Relaxed structures from a DFT study of a free-standing (110) film of 6 cation layers cut from tetragonal (P42/nmc) ZrO2; indexed on a 3.6 × 3.6 × 5.2 Å cell, with 1 × (3 O replaced by 2 N) on each face per 26 Å² cell

They can include metastable forms, forms that only their symmetry keeps from distorting, and reference structures, such as a clean host or a free molecule. Many lattices were held, and may come from another functional. Learned potentials proposed many of the starting structures, and made any amorphous part.

A film (4 N, 18 O and 12 Zr atoms), relaxed in r2SCAN+rVV10:
34
Lattice="5.0837 0 0 0 5.2038 0 0 0 28.9" pbc="T T F"
O 3.707 1.108 7.015
O 1.146 3.716 7.644
Zr 4.869 2.288 8.168
Zr 2.538 5.121 8.15
N 1.174 1.118 9.272
N 3.682 3.68 9.265
O 3.688 1.051 9.571
Zr 2.601 2.446 10.596
Zr 4.988 5.195 10.687
O 0.967 3.473 11.406
O 1.278 0.932 12.014
O 3.859 1.429 12.009
O 3.61 4.017 11.964
Zr 0.098 2.597 13.108
Zr 2.685 0.078 13.276
O 1.318 4.095 14.249
O 1.365 1.555 14.447
O 3.907 3.65 14.454
O 3.86 1.11 14.651
Zr 0.143 5.128 15.624
Zr 2.64 2.608 15.793
O 1.069 1.187 16.938
O 1.317 3.776 16.891
O 3.82 4.275 16.887
O 3.511 1.734 17.494
Zr 2.448 0.011 18.213
Zr 0.061 2.76 18.306
O 1.15 4.154 19.33
N 1.142 1.526 19.637
N 3.72 4.088 19.629
Zr 2.331 2.917 20.733
Zr 0 0.084 20.75
O 3.692 1.49 21.252
O 1.172 4.099 21.885
